At the DFT-r2SCAN level, monoclinic AgCNS ([100]–[010] shear strain: +4.5%) shows a calculated smallest direct gap of 2.968 eV.

According to PBEsol+SOC, γ-palladium(II) chloride has a calculated smallest direct gap of 0.810 eV.

At the DFT-r2SCAN level, cubic TiIrCu4 [F-43m, #216] (+2.4% biaxial strain parallel to (001)) (remark: doubtful) shows an energy relative to the unstrained cell of 14.16 meV/atom.

At the DFT-PBEsol level, monoclinic In2ZrTiF10 [C2/m, #12] shows a calculated smallest direct gap of 1.698 eV.

At the DFT-PBEsol level, CoNi2O4 spinel [Fd-3m, #227] (remark: doubtful) shows a formation energy of -0.97 eV per atom.

According to DFT-HSE06, tetragonal Nb5W4Co [P4/mmm, #123] (-1.5% biaxial strain parallel to (100)) (remark: not the ground state; doubtful) has a calculated band gap of 0.00 eV.

At the DFT-r2SCAN level, orthorhombic Mn5Fe [Cmmm, #65] (remark: doubtful: two programs disagree under PBEsol) shows a magnetic moment of 3.66 μB per atom.

According to DFT-PBEsol, La2Ni2Au3 [C2/m] has a density of states within about 0.2 eV of the Fermi level of 0.494 states/eV per atom.

According to DFT-HSE06, orthorhombic Zr3Se [Cmcm, #63] (+4.5% strain along [010], no Poisson relaxation) has a calculated band gap of 0.00 eV.

According to PET-OMAD-S (machine-learned potential), rhombohedral B2Al5As4Bi3 [R3m, #160] (at p = 1 GPa) has a volume of 23.1 Å³ per atom.

At the DFT-PBEsol level, monoclinic Pd5S [C2/m, #12] (remark: without LO-TO splitting) shows a highest zone-center phonon of 328 cm⁻¹.

At the HSE06+D3 level, orthorhombic CClN [Pmmn, #59] (at p = 4.5 GPa) shows a calculated smallest direct gap of 7.130 eV and a hole mass (harmonic mean over directions) of 1.979 m_e.